HSE run on Cs2Ag2ZrSe4 [C222] finished: formation enthalpy = -1.2 eV atom⁻¹
HSE run on MgCdZnSe2S [P1], ordered P1 structure with 56% unlike-atom pairs finished: formation enthalpy = -1.0 eV atom⁻¹
MACE-MPA-0 (machine-learned potential) run on Lu2O2Cl5 [Cmmm] finished: formation enthalpy = -1.8 eV atom⁻¹
LAK run on RhCu2Al3 [P-3m1] finished: formation enthalpy = -0.5 eV atom⁻¹
GGA-PBEsol run on Fe5RhPt2 [P3m1] finished: formation enthalpy = 0.1 eV atom⁻¹
GGA-PBEsol run on Pd2CuSn [Pmmn] finished: formation enthalpy = -0.4 eV atom⁻¹
PET-OMat-S (machine-learned potential) run on MgPd4Ag4 [I4/mmm] finished: formation enthalpy = -0.2 eV atom⁻¹
GGA-PBEsol run on VMo2SiN2 [P4mm] finished: formation enthalpy = -0.4 eV atom⁻¹
MS1 run on Zr2Co3NiSi4 [C222] (remark: doubtful: it includes the strain energy of another functional's geometry) finished: formation enthalpy = -0.7 eV atom⁻¹
optB88-vdW run on TaW2Ti4Nb2 [C2/m] (remark: doubtful: it includes the strain energy of another functional's geometry) finished: formation enthalpy = 0.0 eV atom⁻¹
r²SCAN run on Sb3NbO7 [C2221] (remark: doubtful: it includes the strain energy of another functional's geometry) finished: formation enthalpy = -1.8 eV atom⁻¹
r2SCAN+D3(BJ) run on H5PCl2 [Imm2] finished: formation enthalpy = -0.4 eV atom⁻¹
MS1 run on In3GaN2As2 [Cm] (remark: doubtful: it includes the strain energy of another functional's geometry) finished: formation enthalpy = 0.0 eV atom⁻¹
SevenNet-l3i5 (machine-learned potential) run on Pb2Te2Se [Cmcm] finished: formation enthalpy = -0.3 eV atom⁻¹
GGA-PBEsol run on W2RuPt2Si4 [P3m1] finished: formation enthalpy = -0.2 eV atom⁻¹
AM05 run on SrCa4Bi2O2 [Pmm2] finished: formation enthalpy = -1.9 eV atom⁻¹
PET-MAD-S 1.6 (machine-learned potential) run on In2Al3AsBi4 [R3m] finished: formation enthalpy = -0.1 eV atom⁻¹
RPA@r2SCAN run on V2Al [Fmmm] (remark: doubtful: it includes the strain energy of another functional's geometry) finished: formation enthalpy = -0.1 eV atom⁻¹
HSE run on FePt3Mg2 [P4/mmm] finished: formation enthalpy = -0.8 eV atom⁻¹
rMS-RPBEl run on Y4Rh3Pt [P4/mmm] (remark: doubtful: it includes the strain energy of another functional's geometry) finished: formation enthalpy = -0.9 eV atom⁻¹
MS2 run on SrPdZnAs2 [I-4m2] (remark: doubtful: it includes the strain energy of another functional's geometry) finished: formation enthalpy = -0.7 eV atom⁻¹
SevenNet-l3i5 (machine-learned potential) run on Nb2Co4Pt3 [P-3m1] finished: formation enthalpy = -0.3 eV atom⁻¹
GGA-PBEsol run on Ag3AuCd2O8 [P-1] (remark: doubtful: two programs disagree under PBEsol) finished: formation enthalpy = -0.4 eV atom⁻¹
GGA-PBEsol run on Hf7Ru [I4/mmm] finished: formation enthalpy = 0.0 eV atom⁻¹
r2SCAN+D3(BJ) run on Nb4Se3S5 [P3m1] finished: formation enthalpy = -1.1 eV atom⁻¹
TM run on MoCu3 [Fm-3m] finished: formation enthalpy = 0.4 eV atom⁻¹
SOGGA run on CeCu3B2 [P6/mmm] finished: formation enthalpy = 0.1 eV atom⁻¹
GGA-PBEsol run on Sr3Fe2O4I2 [I4/mmm] finished: formation enthalpy = -2.0 eV atom⁻¹
OFR2 run on Ca2HfSc3Ir4 [C222] (remark: doubtful: it includes the strain energy of another functional's geometry) finished: formation enthalpy = -0.8 eV atom⁻¹
optB88-vdW run on ordered TaW0.8Mo0.2 [P4/mmm] (remark: doubtful: it includes the strain energy of another functional's geometry) finished: formation enthalpy = -0.1 eV atom⁻¹
SCAN+rVV10 run on Hf2OBr5 [I4/mmm] (remark: doubtful: it includes the strain energy of another functional's geometry) finished: formation enthalpy = -1.8 eV atom⁻¹
HSE run on Hf3Ta3Si4 [Amm2] (remark: doubtful: it includes the strain energy of another functional's geometry) finished: formation enthalpy = -0.8 eV atom⁻¹